reaction Co(CO)<sub>3</sub>(NO)* → Co(CO)<sub>3</sub>* + NO* on Si-terminated CoSi<sub>2</sub>(111) whose surface already holds 3.6 CO per nm², A = 1.12 nm² | rev-vdW-DF2 (remark: this method missed its lab check on clean surfaces' barriers; the path may rise further; only an estimate, as no saddle converged) | barrier height from the adsorbed reactant to the transition state 0.99 eV
reaction Cu(P(CH3)3)(Cp)* → Cu(cyclo[CCHCHCHCH])(P(CH3)3)* + H* on Al-terminated θ-CuAl2(001) precovered with 2.7 CH3CH(CH2)CH3 per nm², A = 1.83 nm² | RPBE//rev-vdW-DF2 (remark: the surface itself rearranges; a bond is so stretched that an adsorbate may be little more than its pieces; the layer rearranges into a higher form than its reference, and a lower one may exist; the barrier may be far too high, as the path may not begin at the reactant's lowest pose; the search may have missed a lower arrangement of the layer; the reactant is unbound in this method, so this means little) | barrier height from the adsorbed reactant to the transition state 0.44 eV
the reaction Al(Me-amd)(C2H5)* → Al(C2H5)* + Me-amd* on Al-terminated NiAl(100), Me-amd: N,N'-dimethylacetamidinate | optB88-vdW//rev-vdW-DF2 (remark: the same calculation in rev-vdW-DF2 missed its lab check) | barrier height from the adsorbed reactant to the transition state 0.82 eV
scission of surface-bound CHCCCC into surface-bound CHCCC and a carbon adatom on the Al/Ru termination of RuAl(110) | r²SCAN+rVV10//rev-vdW-DF2 (remark: the same calculation in rev-vdW-DF2 missed its lab check; the slab's lower magnetic state isn't used) | barrier height from the adsorbed reactant to the transition state 1.04 eV
reaction Al(EtCp)(CH3)* → Al(CH3)* + (EtCp)* on Al-terminated Ni2Al3(10-11) | RPBE//rev-vdW-DF2 (remark: an adsorbate's ring lies on the surface, and has nearly left its metal) | barrier height from the adsorbed reactant to the transition state 0.10 eV
the reaction AlH2(CH3O)* → AlH(CH3O)* + H* on Al-terminated D023-ZrAl3(110) | RPBE//rev-vdW-DF2 | barrier height from the adsorbed reactant to the transition state 0.26 eV | transition-state energy referenced to the vapor-phase reactant -1.61 eV
reaction Rh(acac)(cod)* → Rh(cyclo[CH2CH2CHCHCH2CHCHCH])(acac)* + H* on Rh(111) precovered with 5.7 CO per nm², 1.57 nm² cell, acac: acetylacetonate, cod: 1,5-cyclooctadiene | rev-vdW-DF2 (remark: this method missed its lab check on clean surfaces' barriers) | barrier height from the adsorbed reactant to the transition state 0.69 eV | change in apparent activation energy relative to the clean surface, both measured from the gas phase -0.21 eV
surface step HCOOH* → HCO* + OH* on Ir (211) precovered by 1.6 (EtCp) per nm², A = 1.82 nm² | rev-vdW-DF2 (remark: this method missed its lab check on clean surfaces' barriers) | barrier height from the adsorbed reactant to the transition state 0.55 eV | reverse activation barrier from the separately adsorbed products 1.40 eV